compound  space group  case  method  remark  result
Co2NiSi6  #71  -  WC+SOC  -  average DOS within approximately ±0.2 eV of the Fermi level 0.234 states/eV per atom
TiCrC2  R-3m  +1.5% biaxial strain in the (0001) plane  WC  -  average DOS within approximately ±0.2 eV of the Fermi level 0.547 states/eV per atom; mean Fermi speed 2.698 10⁵ m/s
Cs2AuBiBr6  #123  -  revPBE  doubtful  average DOS within approximately ±0.2 eV of the Fermi level 0.147 states/eV per atom
Cu2CdSnO4  #164  -  DFT-PBEsol  doubtful: the average over energy may be far from the value at the Fermi level itself, and can even change the other way  average DOS within approximately ±0.2 eV of the Fermi level 0.431 states/eV per atom